When TiGe (F-43m) (on the lattice of SnGe) is calculated with PBE, the B_0 is 27 GPa.